First-principles data

HSE06 predicts that a vacancy of Si next to interstitial Li in diamond cubic Si (Fd-3m) (charge +1, spin 1, about Cs symmetry, nucleus: Si with 4 Si at 2.36 to 2.38 Å, 6.86 Å from the atom with the most spin) has a spin density integrated over the atom's Voronoi cell of 0.035 electrons, a local s-channel spin population (PAW-sphere projection) of 0.002 electrons, an integrated p spin density inside the atomic PAW sphere of 0.014 electrons and a N_d↑ − N_d↓ in the atom's PAW sphere of 0.001 electrons.